DFT results

r2SCAN run on Sc6AuAs2Se3 [C2/m] finished: mean interband ε″ (800–2500 nm) = 23
r2SCAN run on Y6RhPt5 [Immm] finished: imaginary part of the interband dielectric function at 3 eV = 5.1, imaginary part of the interband dielectric function at 5 eV = 13
r2SCAN run on Cr4MoW [F-43m, no. 216] finished: cell volume per atom = 12.9 Å³ per atom
HSE06 run on CrBaNaH6 [F-43m, no. 216] finished: calculated band gap = 4.80 eV
r2SCAN run on Nb3Mo2Ir [Cmmm] finished: bulk resistivity times mean free path along the axis where the product is largest = 16.3 ×10⁻¹⁶ Ω m²
r2SCAN run on Al5GaTi2 [Pbam, no. 55] finished: Drude plasma energy ħΩ_p = 5.12 eV, root-mean-square Fermi velocity = 5.42 ×10⁵ m/s, product of electrical resistivity ρ and carrier mean free path λ = 11.3 ×10⁻¹⁶ Ω m², lowest free-carrier plasma energy = 4.77 eV, maximum plasma frequency = 5.37 eV, ρ_0λ along the best axis = 10.9 ×10⁻¹⁶ Ω m²
r2SCAN run on AgMg4Y [Pmma, no. 51] finished: bulk resistivity times mean free path along the axis where the product is largest = 22.6 ×10⁻¹⁶ Ω m²
r²SCAN+rVV10 run on TiSnCl6 [C2/m] finished: effective mass of electrons = 1.30 m₀
r2SCAN run on InMn2Zr2 [Cmmm, no. 65] finished: bulk resistivity times mean free path along the axis where the product is largest = 29.9 ×10⁻¹⁶ Ω m², spin polarization of the current = 37 %
r2SCAN run on CoTi3Te [P21/m, no. 11] finished: Drude plasma energy ħΩ_p = 2.01 eV, root-mean-square Fermi velocity = 2.16 ×10⁵ m/s, product of electrical resistivity ρ and carrier mean free path λ = 27.9 ×10⁻¹⁶ Ω m², lowest free-carrier plasma energy = 1.52 eV, maximum plasma frequency = 2.45 eV, ρ_0λ along the best axis = 19.7 ×10⁻¹⁶ Ω m²
HSE06 run on double perovskite MoLa2LiO6 finished: calculated smallest valence-to-conduction band separation at the same k-point = 1.71 eV
r2SCAN run on Ir6MnW5 [Immm, no. 71] finished: bulk resistivity times mean free path along the axis where the product is largest = 22.7 ×10⁻¹⁶ Ω m²
r2SCAN run on NpBeBaS4 [P21/m, no. 11] finished: principal component of the electric field gradient at the barium site = -6.84 ×10²¹ V/m², η of the EFG at Ba = 0.87, abs(C_Q) for Ba = 39.0 MHz, highest zero-field quadrupole resonance frequency of the Ba nuclei = 21.8 MHz, principal component of the electric field gradient at the beryllium site = -0.025 ×10²¹ V/m², η of the EFG at Be = 0.59
r²SCAN+rVV10 run on Cs2BH4 [P21/m, no. 11] finished: electron population outside the atomic regions per formula unit = 0.26
HSE06 run on RuO(SO4) [C2/c] finished: calculated smallest valence-to-conduction band separation at the same k-point = 2.30 eV
r²SCAN+rVV10 run on C16H24Mn2N2O10 [P-1, no. 2] finished: ∂E_g/∂p = -52.8 meV/GPa, calculated ∂E_g/∂(ln V) = 1.14 eV, calculated volume deformation potential of the minimum direct band gap = 1.06 eV, logarithmic volume derivative of the magnetic moment = 0.06, K = 21.6 GPa
r2SCAN run on MgSO4 [Pnma] finished: calculated band gap = 6.82 eV
r2SCAN run on ZnRh2Zr [Fm-3m, no. 225] finished: rigidity modulus = 72.6 GPa, Young's modulus of elasticity = 193 GPa, Poisson's ratio ν = 0.33, crystal density = 9.82 g/cc, K = 191 GPa, universal anisotropy index A^U = 0.31
r²SCAN+rVV10 run on UTl2Te2Br2 [P-1, no. 2] finished: effective mass of electrons = 10.00 m₀
r2SCAN run on HfSc2YS6 [R3, no. 146] finished: bulk resistivity times mean free path along the axis where the product is largest = 68.8 ×10⁻¹⁶ Ω m², spin polarization of the current = 75 %
r2SCAN run on NiVP2 [Pnma, no. 62] finished: bulk resistivity times mean free path along the axis where the product is largest = 32.1 ×10⁻¹⁶ Ω m²
r2SCAN run on AlPd2Sc2 [C2/c, no. 15] finished: cell volume per atom = 18.2 Å³ per atom
r2SCAN run on Pd4Sc5Si6 [Immm, no. 71] finished: elastic stiffness constant C11 = 213 GPa, elastic stiffness constant C12 = 107 GPa, elastic stiffness constant C13 = 72.9 GPa, elastic stiffness constant C22 = 261 GPa, elastic stiffness constant C23 = 81.8 GPa, elastic stiffness constant C33 = 206 GPa
r2SCAN run on TiIrGe [Pnma] finished: principal component of the electric field gradient at the titanium site = -2.06 ×10²¹ V/m², η of the EFG at Ti = 0.51, abs(C_Q) for Ti = 12.3 MHz, highest zero-field quadrupole resonance frequency of the Ti nuclei = 2.56 MHz, principal component of the electric field gradient at the germanium site = 3.20 ×10²¹ V/m², η of the EFG at Ge = 0.21
HSE06 run on Cd2BaSbAs [P3m1, no. 156] finished: calculated band gap = 0.27 eV
r2SCAN run on Rb4BiPu3O12 [I4/mmm] finished: hole eff. mass (ab plane) = 9.8 m₀, hole effective mass along the c axis = 1.8 m₀
r2SCAN run on MnVCaP2 [I-4m2, no. 119] finished: ⟨V_Bader⟩(Ca) = 14.0 Å^3, ⟨V_Bader⟩(V) = 11.2 Å^3, ⟨V_Bader⟩(Mn) = 12.6 Å^3, ⟨V_Bader⟩(P) = 25.3 Å^3
r2SCAN run on Zn15Au2La2 [R-3m, no. 166] finished: number of electrons in occupied 3d states per Zn atom = 10, occupied Zn 3d band center relative to the Fermi level = -7.58 eV
r²SCAN+rVV10 run on Cr2Rb5S6 [C2/c, no. 15] finished: number of electrons in occupied 4p states per Rb atom = 6.0, VBM-referenced center of mass of the occupied Rb 4p partial DOS = -11.44 eV, number of electrons in occupied 3d states per Cr atom = 4.8, VBM-referenced center of mass of the occupied Cr 3d partial DOS = -2.88 eV, number of electrons in occupied 3p states per S atom = 5.0, VBM-referenced center of mass of the occupied S 3p partial DOS = -2.81 eV
r2SCAN run on In5AgY3 [P-62m, no. 189] finished: cell volume per atom = 24.7 Å³ per atom
r2SCAN run on Bi2Zr6Mg [P-62m, no. 189] finished: imaginary part of the interband dielectric function at 0.5 eV = 28, imaginary part of the interband dielectric function at 0.75 eV = 29, imaginary part of the interband dielectric function at 1 eV = 28, imaginary part of the interband dielectric function at 1.25 eV = 32, imaginary part of the interband dielectric function at 1.5 eV = 28, imaginary part of the interband dielectric function at 2 eV = 20
r2SCAN run on Cu4BaSi2 [Cmmm, no. 65] finished: Ba 5d partial density of states at the Fermi level per eV per Ba atom = 0.42, Cu 3d partial density of states at the Fermi level per eV per Cu atom = 0.12, Si 3p partial density of states at the Fermi level per eV per Si atom = 0.59